| formula | symmetry | theory | remark | formation energy [eV/atom] | experimental value |
|---|---|---|---|---|---|
| Ge₃P₄ | P4̄3m | DFT (r2SCAN) | - | 0.0 | - |
| LaYO₃ | P3m1 | DFT (PBEsol) | - | -3.6 | - |
| TiSn₃S₂Se₄Te₂ | P3m1 | rev-vdW-DF2 | - | -0.3 | - |
| Hf₄TiS₅Se₅ | P3m1 | rVV10 | - | -1.4 | - |
| Pb₂MgHgS₄ | Pmm2 | SevenNet-0 (machine-learned potential) | - | -0.6 | - |
| Sr₃N₂ | P3̄m1 | hybrid DFT (HSE06) | - | -0.4 | Sr3N2 (phase not stated): formation enthalpy -93.4 kcal/mol (298 K) |
| GePS | C2/m | vdW-DF-cx | doubtful: it includes the strain energy of another functional's geometry | 0.0 | - |
| Ga4AlP5 | I-4m2 | DFT (r2SCAN) | - | -0.6 | - |
| NbSn₂PtTe₈ | P2/m | HSE06+D3(BJ) | doubtful: it includes the strain energy of another functional's geometry | -0.2 | - |
| MgCd₃Hf₄N₈ | C2 | WC | doubtful: it includes the strain energy of another functional's geometry | -1.2 | - |
| Ti₅NbC₃ | P31m | hybrid DFT (HSE06) | - | -0.7 | - |
| Ag₂S₃ | Immm | DFT (PBEsol) | - | 0.2 | - |
| Rb₂TlScCl₆ | P4/mmm | DFT (r2SCAN) | - | -1.9 | - |
| VCr₂ | P2₁/m | DFT (PBEsol) | - | -0.1 | - |
| TlCdCrBr6 | P312 | DFT (PBEsol) | - | -0.9 | - |
| NaBi₂S₃F | P2₁/m | rev-vdW-DF2 | doubtful: it includes the strain energy of another functional's geometry | -1.0 | - |
| SnSi₅ | R32 | DFT (r2SCAN) | - | 0.1 | - |
| FeCo4Ga3 | Pmmm | MACE-MPA-0 (machine-learned potential) | - | -0.2 | - |
| Sc₁₀MnRu | P1̄ | DFT (r2SCAN) | doubtful: it includes the strain energy of another functional's geometry | -0.1 | - |
| H₃Te₂ | P1 | PET-OMAD-S+D3(BJ) (machine-learned potential) | - | 0.2 | - |
| Ta3C | Cmcm | r2SCAN+rVV10 | doubtful: it includes the strain energy of another functional's geometry | -0.2 | - |
| Cu₃Sn₂Sb | P4/mmm | DFT-LDA | - | 0.3 | - |
| RhCoNi2Ag2 | Cm | MACE-MPA-0 (machine-learned potential) | - | 0.2 | - |
| Nb2Au | C2/m | PET-OMat-S (machine-learned potential) | - | -0.1 | - |